First-principles data

| crystal | symmetry | theory | result |
|---|---|---|---|
| Ca2Mg4Te3S3 | C2/m | DFT-PBEsol | E_form -1.32 eV atom⁻¹ |
| tricalcium silicate | P-43m, No. 215 | r2SCAN+D4 | computed VBM–CBM gap 3.99 eV |